With MACE-MPA-0 (machine-learned potential), we obtain for an O dopant on a N site (site 2 of 2) in MgSc3N in P1 (1/6 substitution) a substitution energy E_sub of -2.28 eV.
With GGA-PBEsol, we obtain for a (100)-oriented film of HfTi2Al2 (~7 Å thick, indexed on the ordered crystal's axes, outermost Al replaced by In) a DOS within ~0.2 eV of E_F of 1.168 states/eV per atom.
With HSE06, we obtain for AgCuZn2(1 0 0) in I-4m2 (film 9.3 angstroms in thickness) (remark: doubtful: it includes the strain energy of another functional's geometry) a surface formation energy of 1.10 J/m2.
With PET-OMat-S+D3(BJ) (machine-learned potential), we obtain for RbSrSb in P4/nmm a volume per atom of 44.2 Å^3/atom.
Calculations on Hf3AuGa3 in C2/m with PET-OMat-S (machine-learned potential) yield a lowest Γ-point phonon frequency excluding acoustic modes (imaginary reported as negative) of 48.58 cm⁻¹.
With SCAN+rVV10, we obtain for a (101)-oriented film of Ti3Mo2Zn (t_film ≈ 9 Å, surface ∥ parent {310}_cubic, outermost Ti → Nb) a work function φ of 3.69 eV.
With MACE-MPA-0 (machine-learned potential), we obtain for Zr2Mo3Si4 in P2_1/c a shear modulus (VRH average) of 97.11 GPa, an aggregate Young's modulus Y (VRH) of 247.9 GPa, a ν (Hill average) of 0.276, a polycrystalline P-wave velocity of 6.822 km s⁻¹, a transverse acoustic velocity v_T in polycrystalline form of 3.793 km s⁻¹ and a Θ_D (elastic) of 499.9 K.
With r²SCAN+D3(BJ)+SOC, we obtain for La3ZnIn2(10-10) in P-3m1 (film 4.7 angstroms in thickness) (remark: doubtful: it includes the strain energy of another functional's geometry) a surface formation energy of 1.00 J/m2.
Calculations on TlF(0 1 0) in Pmmn (film 17.8 angstroms in thickness) with WC yield an E_vac − E_CBM of 2.26 eV.
With LDA, we obtain for Zn5STe4 in Imm2 an electron effective mass m* of 0.08 m_0.
Calculations on a neutral Ge-on-Si antisite (site 4 of 4) in Ge7Si4C in Cm (36-atom host supercell, chemical potentials taken from the elemental phases) with r²SCAN yield a formation energy of 0.00 eV.
Calculations on TaVO5 in P4/n with HLE17 yield a computed largest energy gap near the Fermi level of 1.873 eV and a computed energy of the lowest unoccupied state relative to the highest occupied state of 1.873 eV.
Calculations on a Fe dopant on a Mo site in TiWMo2Si8 in P4/mmm (1/8 substitution) with r²SCAN-L (remark: doubtful: it includes the strain energy of another functional's geometry) yield a substitution energy E_sub of 1.49 eV.
Calculations on a (001)-oriented film of NiSi (thickness ≈ 8 Å) with GGA-PBEsol yield a unit cell dimension a of 3.353 Å, a cell length b of 5.117 Å, a mean NN distance of 2.253 Å and a thickness excluding van der Waals radii of 6.773 Å.
Calculations on Co3PdNi2(1 1 0) in P4/mmm (film 3.5 angstroms in thickness) with HISS (remark: doubtful: it includes the strain energy of another functional's geometry) yield a surface formation energy of 1.24 J/m2.
With r²SCAN+rVV10, we obtain for B2 ScCo(1 1 0) (film 6.5 angstroms in thickness) a surface formation energy of 2.08 J/m2.